diamond cubic Si (#227), gallium-nickel pair (Ga_Si–Ni_i), charge 0, spin 1/2, about Cs symmetry, nucleus: Si with 1 Ni at 2.33 Å, 3 Si at 2.34 to 2.37 Å and 1 Ga at 2.55 Å, 2.33 Å from the atom with the most spin, mean of 2 alike by HSE06 hybrid DFT -> Voronoi spin population of the atom 0.065 electrons, atomic s spin population ρs (PAW sphere) 0.001 electrons, p-orbital spin population in the atom's PAW sphere 0.024 electrons
amorphous In-Ga-Zn oxide (In:Ga:Zn = 2:1:3), O atom (neighbours Ga at 1.91 Å (which has 4 O), Zn at 1.96 Å (4 O), Zn at 2.04 Å (4 O), Zn at 2.07 Å (4 O); 2.21 Å from the defect) at an O vacancy (charge +2; the missing O was bonded to 2 Ga and 2 Zn; nearest metals Ga at 2.1 Å, Zn at 2.2 Å, Zn at 2.4 Å, Ga at 2.4 Å and Zn at 3.2 Å), 1 eV broadening, energy scale calibrated to ZnO's measured peak by r²SCAN with half a core hole (remark: not checked against measurements; a learned potential made the glass) -> O K-edge XAS peak cross-section (1st of 4 peaks) 1.11 Mb, O K-edge XAS peak cross-section (peak 2 of 4) 0.78 Mb, maximum cross-section of the 3rd of 4 peaks in the O K-edge absorption spectrum 0.70 Mb, photoabsorption cross-section σ at O K-edge peak 4 of 4 0.68 Mb
H interstitial in amorphous In-Zn-O (In:Zn = 1:1), 162-atom sample no. 4 by r²SCAN + transition-state theory (remark: a learned potential made the glass; the activation energy is too high, to judge by measurements; corrected for the glass's own relaxation) -> log10 of the diffusion pre-exponential factor D0 in cm²/s, charge state +1, 100 to 400 °C -2.2
cubic Y2O3 (Ia-3), Ge on Y's site, charge 0, spin 1/2, on the Y site with 6 O at a mean 2.28 Å, about C3 symmetry, nucleus: Y with 6 O at 2.26 to 2.31 Å, 5.17 Å from the atom with the most spin, mean of 3 alike by HSE06 hybrid DFT (remark: this charge is never the stable one) -> Voronoi spin population of the atom 0.000 electrons
otherwise clean GaAs(111)A (2×2), reaction Cl* + H* → HCl(g) (recombinative desorption) at two bonded surface atoms (Ga-Cl and As-H), 1.66 nm² cell by transition-state theory on rev-vdW-DF2//r²SCAN+rVV10 (remark: r2SCAN+rVV10 missed its lab check on barriers) -> log₁₀ of the first-order rate constant for barrier crossing at 400 °C, in s⁻¹ 6.5, log₁₀ of the first-order rate constant for barrier crossing at 550 °C, in s⁻¹ 7.7, log₁₀ of the first-order rate constant for barrier crossing at 700 °C, in s⁻¹ 8.5
PtAl2 (#225), free-standing 1.08 nm thick (100) film, 7 atomic layers, both faces Al-terminated, 300 K, current along [001] by RPBE on rescaled r²SCAN geometries (remark: not checked against measurements) -> ballistic conductance normalised to width 10.4 G₀/nm, ballistic Landauer conductance per cross-sectional area G/A 0.734 ×10¹⁵ S/m², Sharvin conductance per unit area relative to the bulk value 0.817, σ/σ_bulk in the constant relaxation time approximation with τ = τ_bulk 0.662
monoclinic ZrO2, gallium-vacancy pair (Ga_Zr–V_O), charge -2, spin 1/2, on the O site with 3 Zr at a mean 2.09 Å, about C1 symmetry, nucleus: Zr with 6 O at 2.11 to 2.26 Å, with the most spin by HSE06 hybrid DFT (remark: not checked against measurements) -> ⁹¹Zr quadrupole coupling constant CQ -48.7 MHz, EFG asymmetry parameter η 0.39
dicobalt hexacarbonyl tert-butylacetylene adsorbed on fluorinated rutile TiO2(110), with 5.2 terminal F and 5.2 bridging F per nm², coverage 0.65 per nm², intact by r²SCAN+rVV10 (remark: the gap nearly closes, so it's sensitive to the cell and method; the surface is metastable, as it has a lower form) -> surface deformation energy 0.18 eV, molecular deformation energy on adsorption 0.17 eV, ΔE_int of the deformed adsorbate and slab -1.34 eV, Ec^nl contribution to E_ads -0.65 eV
a-GaZnO (Ga:Zn = 2:1), Zn atom (bonded to 4 O; 3.81 Å from the defect) (the lower in shift of 2 such) at an O vacancy (charge 0; the missing O was bonded to 2 Ga and 1 Zn; nearest metals Ga at 1.4 Å, Ga at 1.7 Å, Zn at 2.1 Å, Ga at 3.5 Å and Ga at 3.8 Å) by r2SCAN meta-GGA (remark: not checked against measurements; a learned potential made the glass; with the core hole its sign may differ) -> Zn 1s binding energy shift without final-state effects, relative to the Zn average in the defect-free film -0.12 eV, initial-state contribution to the Zn 1s binding energy shift, referenced to the same atom with no defect present 0.04 eV
aqueous conversion of [Pd(C2H6NO)(H2O)2]⁺ (square planar, singlet, ligand bound by 1 alcohol O and 1 amine N) to [Pd(C2H7NO)(OH)(H2O)2]⁺ (square planar, singlet, ligand bound by 1 amine N, protonated at alcohol O), balanced by liquid water; ligand, in any protonation state: ethanolamine by ωB97M-V/SMD//B3LYP-D4 with no outer waters (remark: not checked against measurements) -> ΔG° at 25 °C 15.3 kJ/mol
Mo3Al (#223), helium diffusing interstitially, at the highest saddle for diffusion in three dimensions, He next to 3 Mo and 1 Al by r2SCAN meta-GGA (remark: rough, from a coarse k-mesh) -> relaxation volume ΔV_rel 6.8 Å3
a-InGaO (In:Ga = 2:1), O atom (bonded to 4 In at 2.13 to 2.45 Å), defect-free, quenched sample 7 by HSE06 on r²SCAN geometries (remark: such values missed their lab check; a learned potential made the glass) -> ¹⁷O quadrupolar coupling constant C_Q 1.62 MHz
bare amorphous Al2O3, ligand transfer O* + COCl2 → O-COCl* + Cl*, which hands Cl to a top Al atom (originally bonded to 3 O), 1.11 nm² cell by RPBE//r²SCAN+rVV10 (remark: not checked against measurements; a higher saddle may lie on the way; one patch of a glass that a learned potential made; the ligand ends on another atom; the saddle covers only a later part of the step) -> Ea from the adsorbed state 0.64 eV, transition-state energy relative to the separated reactants 0.15 eV
F⁻-induced Ge-H bond rupture in the GeH(SiH3)2-H cluster of SiGe, with NH4⁺, in water, 3 further explicit waters, etchant at 1 mol/L, its parts already together, direct path with no adduct by ωB97M-V/SMD//B3LYP-D4 (remark: this method missed its lab check; ωB97M-V's barriers for Ge and SiGe are far above those from measured etch rates) -> maximum Gibbs energy rise from the reactants or any minimum to a later transition state at 25 °C 147.0 kJ/mol, log10 of the per-bond transition state theory rate in s⁻¹ at 25 °C with 1 M preformed etchant complex -13.0
MgO (Fm-3m), vacancy of O, net spin 0 μB at charge +2 and 1 μB at charge +1 by HSE06 hybrid DFT (remark: such energies were too low in their lab check) -> vertical emission energy for radiative electron capture at charge state +2 2.72 eV, vertical optical ionization energy, electron to the conduction band, initial charge state +1 5.19 eV, vertical emission energy for recombination of a valence band hole with the defect in charge state +1 1.35 eV, vertical excitation energy from the VBM to the defect level, initial charge state +2 3.82 eV
a free-standing (110) film of 6 cation layers cut from rutile (P42/mnm) TiO2, 2×1 cell, bare, doped with 2 Y for Ti and 1 O vacancy per 38 Å² cell, dopants in the outermost cation layer by PBEsol on r²SCAN+rVV10 geometries (remark: the same calculation in r2SCAN+rVV10 missed its lab check; includes a lasting rearrangement of the host) -> segregation energy of Y dopants from mid-film sites (negative if energetically favourable) -0.338 eV per Y